DFT results

Compound; Space group; System; Method; Remark; Energy of substitution [eV]
magnesium metasilicate (MgSiO3); Imm2, No. 44; substitutional S impurity at the O site (site 1 of 4), site fraction 1/18; SevenNet-l3i5 (machine-learned potential); -; 4.77
D03 triiron silicide; -; substitutional Pt impurity at the Fe site (next to 4 Fe and 4 Si), site fraction 1/24; PBEsol; -; 0.10
Hf5Ge3; P6_3/mcm, No. 193; substitutional Au impurity at the Hf site (15-fold site), site fraction 1/20; HSE06; -; 1.68
TaAl2; Pnma, No. 62; substitutional Zr impurity at the Ta site, site fraction 1/8; SG4; -; -0.67
Nb2CN; Cmc21; B substituting for N, 1 in 8; PBEsol; -; 3.68
La2NiGa8; Cmmm, No. 65; substitutional Zn impurity at the Ga site (site 2 of 3), site fraction 1/24; LDA; doubtful: it includes the strain energy of another functional's geometry; 0.33
zinc-blende beryllium sulfide; -; substitutional Si impurity at the Be site, site fraction 1/27; optPBE-vdW; -; 4.84
Co3Zn2Ge2; R-3m, No. 166; substitutional Rh impurity at the Co site (11-fold site), site fraction 1/12; r²SCAN+rVV10; -; -0.77
LaAuS2; Pnnm; N substituting for S, 1 in 16; WC; doubtful: it includes the strain energy of another functional's geometry; 2.43
Hf3Ir2CuAl3; P31m, No. 157; substitutional Au impurity at the Ir site, site fraction 1/6; PET-MAD-S 1.6 (machine-learned potential); -; 1.12
Sc7Cl12; R-3, No. 148; substitutional Al impurity at the Sc site (6-fold site), site fraction 1/14; HSE06; -; 3.00
Rb2ZrCl4Br2; C2/m; In substituting for Zr, 1 in 4; AM05; doubtful: it includes the strain energy of another functional's geometry; 5.48
Zn8SSe7; P3m1; Cl substituting for Se (site 3 of 7), 1 in 21; HSE06; -; 1.74
Ta3Al2C; P4_132, No. 213; substitutional Tl impurity at the Al site, site fraction 1/16; PBEsol; -; 1.79
CaRh6As4; P-6m2; Ge substituting for As (9-fold site), 1 in 12; r2SCAN; -; -0.29
niobium pentoxide (Nb2O5); P-1, No. 2; substitutional Sn impurity at the Nb site, site fraction 1/8; HSE06; -; 6.29